Ag1 Cd1 In1 S3 (Cm, monoclinic) / r2SCAN meta-GGA / lowest optical phonon at the zone centre (negative if imaginary) 32.53 cm⁻¹
Au1 Cu1 Lu2 (Fm$\bar{3}$m, cubic), on the lattice of Y2CuAu / PET-OMat-S (machine-learned potential) / lowest optical phonon at the zone centre (negative if imaginary) 47.37 cm⁻¹